First-principles data

At the DFT-PBEsol level, WMoSi4 (space group #12) shows a volume of 13.3 Å³/atom.

According to r2SCAN+rVV10, the (001) surface of ullmannite-type PdSbS (space group #198) (6.3 Å film) has an average DOS within approximately ±0.2 eV of the Fermi level of 0.431 states/eV per atom.

According to DFT-PBEsol, the (110) surface of ScAlN2 (space group #123) (4.3 Å film) has a surface formation energy of 1.24 J/m^2.

According to DFT-PBEsol, the (010) surface of RhCoPt2 (space group #12) (8.1 Å film) has a vacuum work function of 5.05 eV.

At the DFT-PBE level, the (100) surface of Hf4AuCu (space group #12) (5.7 Å film) shows a nearest-neighbor distance averaged over all atoms of 2.794 Å, a slab thickness d between the centres of the outermost atoms of 3.342 Å and a shortest nearest-neighbor distance of 2.780 Å.

According to PET-OMat-S (machine-learned potential), CaFe2PAs (space group #107) has a ΔE_f of -0.69 eV per atom.

According to DFT (r2SCAN), a Nb atom occupying a Zr lattice site (next to 6 Te) in Zr2SeTe3 (space group #156) (25% Nb) has an average DOS within approximately ±0.4 eV of the Fermi level of 0.438 states/eV per atom.

According to r2SCAN+rVV10, the (100) surface of Nb2Mo3 (space group #12) (6.5 Å film) has a vacuum work function of 4.11 eV.

According to DFT (r2SCAN), a Cu atom occupying a Co lattice site (next to 2 Co, 2 Fe, 2 Mn and 6 Ni) in MnFeCo2Ni4 (space group #25) (25% Cu) has an average DOS within approximately ±0.4 eV of the Fermi level of 0.656 states/eV per atom, a spin polarization ratio near the Fermi energy of -52.47 %, a total magnetization of the cell of 23.49 Bohr magnetons and a maximum spin magnetic moment on a single atom of 3.467 Bohr magnetons.

According to PET-OMAD-S (machine-learned potential), ZnCd3P8 (space group #21) has a bulk modulus of 53 GPa.

At the DFT-PBE level, the (110) surface of V2RuFe (space group #123) (4.1 Å film) (remark: doubtful) shows an average DOS within approximately ±0.2 eV of the Fermi level of 0.831 states/eV per atom.

According to AM05, MnPdGe (space group P-62m) has a ΔE_f of -0.31 eV per atom.